First-principles data

(11-20)-oriented CaCu5-type ThFe<sub>5</sub> surface; DFT-r2SCAN; surface energy: 2.01 J/m²
(11-20)-oriented rhombohedral Al<sub>3</sub>CrO<sub>6</sub> surface in R3; DFT-r2SCAN (remark: may be polar); surface energy: 2.21 J/m²
Ba5Hg3O in P4/mmm, (111) surface; r2SCAN+rVV10; surface energy: 0.53 J/m²
(112)-oriented tetragonal HfZr<sub>2</sub>N<sub>3</sub> surface in I4/mmm; DFT-PBEsol; surface energy: 2.16 J/m²